DFT results

Formula  Space group  Theory  Remark  Result
Rb4PdPtC4 (rubidium palladium platinum carbide)  C2/m, no. 12  DFT-PBE  -  G_VRH 14.70 GPa; Hill-averaged Young's modulus 38.43 GPa; highest zone-center phonon frequency of the computed cell 1804 cm⁻¹; excess enthalpy over a mechanical mixture of P-3m1 Rb2PdC2 and P-3m1 Rb2PtC2 0.293 meV/atom; ν_H 0.307; longitudinal sound speed in the polycrystalline material 3.542 km s⁻¹
SnSb2Se2Te2  R3m  DFT (LDA)  -  G_VRH 27.11 GPa; Hill-averaged Young's modulus 67.52 GPa; stiffness matrix element C11 92.22 GPa; stiffness matrix element C12 25.45 GPa; stiffness matrix element C13 30.07 GPa; stiffness matrix element C33 53.19 GPa
Mg-Cu-Ag compound Mg3CuAg4  C222, no. 21  EAM (force field)  doubtful: it relaxed to a cell whose proportions differ from the given one's by over 8%  G_VRH 19.81 GPa; Hill-averaged Young's modulus 54.86 GPa; highest zone-center phonon frequency of the computed cell 340.8 cm⁻¹; excess enthalpy over a mechanical mixture of C222 Mg3Cu5 and C222 Mg3Ag5 -1.752 meV/atom; ν_H 0.385; longitudinal sound speed in the polycrystalline material 4.040 km s⁻¹
InGaAl2O6 (indium gallium aluminum oxide)  R3, no. 146  DFT-r2SCAN  -  G_VRH 108.7 GPa; Hill-averaged Young's modulus 280.6 GPa; highest zone-center phonon frequency of the computed cell 704.6 cm⁻¹; excess enthalpy over a mechanical mixture of R32 InAlO3 and R32 GaAlO3 4.482 meV/atom; ν_H 0.290; longitudinal sound speed in the polycrystalline material 8.040 km s⁻¹
ZrTiSi2 (zirconium titanium silicide)  Pmn21, no. 31  PET-MAD-S 1.6 (machine-learned potential)  -  G_VRH 90.69 GPa; Hill-averaged Young's modulus 221.3 GPa
In2AlGaPAs3  Pmm2, no. 25  PET-OMat-S (machine-learned potential)  -  G_VRH 32.09 GPa; Hill-averaged Young's modulus 81.16 GPa; excess enthalpy over a mechanical mixture of Pmm2 In2Ga2PAs3 and Pmm2 In2Al2PAs3 4.741 meV/atom; ν_H 0.265; Vickers hardness (empirical model) 4.845 GPa; longitudinal sound speed in the polycrystalline material 4.619 km s⁻¹
Pb5SeTe4  R-3m, no. 166  MACE-MPA-0 (machine-learned potential)  -  G_VRH 20.83 GPa; Hill-averaged Young's modulus 53.11 GPa; stiffness matrix element C11 65.55 GPa; stiffness matrix element C12 22.14 GPa; stiffness matrix element C13 30.38 GPa; stiffness matrix element C33 57.50 GPa
Tl2SrPbI6 (thallium strontium lead iodide)  C2/m, no. 12  PET-MAD-S 1.6 (machine-learned potential)  -  G_VRH 6.55 GPa; Hill-averaged Young's modulus 17.28 GPa; highest zone-center phonon frequency of the computed cell 131.0 cm⁻¹; excess enthalpy over a mechanical mixture of Cmcm TlPbI3 and Cmcm TlSrI3 -1.175 meV/atom; ν_H 0.318; longitudinal sound speed in the polycrystalline material 2.084 km s⁻¹
HfSn2SiO8  P-1, no. 2  MACE-MPA-0 (machine-learned potential)  -  G_VRH 110.1 GPa; Hill-averaged Young's modulus 285.2 GPa; highest zone-center phonon frequency of the computed cell 733.9 cm⁻¹; ν_H 0.295; longitudinal sound speed in the polycrystalline material 7.058 km s⁻¹; shear sound speed (polycrystalline) 3.808 km s⁻¹
Sn-Cu-Au compound Sn4Cu3Au  P-3m1, no. 164  PET-MAD-S 1.6 (machine-learned potential)  -  G_VRH 28.42 GPa; Hill-averaged Young's modulus 76.56 GPa; highest zone-center phonon frequency of the computed cell 223.9 cm⁻¹; ν_H 0.347; longitudinal sound speed in the polycrystalline material 3.654 km s⁻¹; shear sound speed (polycrystalline) 1.769 km s⁻¹
H2ZnO2  P-3m1, no. 164  PBE+D3(BJ)  -  G_VRH 32.65 GPa; Hill-averaged Young's modulus 82.49 GPa; stiffness matrix element C11 145.0 GPa; stiffness matrix element C12 70.57 GPa; stiffness matrix element C13 21.08 GPa; stiffness matrix element C33 67.56 GPa
Cd4Te2SeS  P-42m  Stillinger-Weber (force field)  -  G_VRH 25.44 GPa; Hill-averaged Young's modulus 64.91 GPa; highest zone-center phonon frequency of the computed cell 339.5 cm⁻¹; excess enthalpy over a mechanical mixture of P-43m Cd4Se3S and P-43m Cd4Te3S 9.578 meV/atom; ν_H 0.276; longitudinal sound speed in the polycrystalline material 3.812 km s⁻¹
Ge3As4  P-43m  PET-OMAD-S (machine-learned potential)  -  G_VRH 22.55 GPa; Hill-averaged Young's modulus 57.90 GPa; stiffness matrix element C11 64.74 GPa; stiffness matrix element C12 34.68 GPa; stiffness matrix element C44 29.58 GPa; ν_H 0.284
Fe-Co-Ni compound Fe3Co4Ni5  Pmm2, no. 25  MACE-MPA-0 (machine-learned potential)  -  G_VRH 87.74 GPa; Hill-averaged Young's modulus 227.4 GPa; ν_H 0.296
BaSrZrPbO6  P42/mmc, no. 131  MACE-MPA-0 (machine-learned potential)  -  G_VRH 68.42 GPa; Hill-averaged Young's modulus 174.2 GPa; stiffness matrix element C11 217.5 GPa; stiffness matrix element C12 97.60 GPa; stiffness matrix element C13 69.27 GPa; stiffness matrix element C33 245.2 GPa
MoSi2C3  P3m1, no. 156  SevenNet-0 (machine-learned potential)  -  G_VRH 64.00 GPa; Hill-averaged Young's modulus 173.5 GPa; stiffness matrix element C11 290.3 GPa; stiffness matrix element C12 126.5 GPa; stiffness matrix element C13 156.4 GPa; stiffness matrix element C33 368.5 GPa